{"formula": "elementary step Ru(OH)* + * → RuO* + H* on Ru(10-11)", "xc": "r2SCAN+rVV10//rev-vdW-DF2", "remark": "this method puts whole depositions too far uphill", "reaction energy (each species adsorbed separately) [eV]": -0.25}
{"formula": "step SiF* + H* → HF* + Si* on the (110) facet of Mo", "xc": "rev-vdW-DF2", "remark": "not checked against measurements", "reaction energy (each species adsorbed separately) [eV]": 1.89}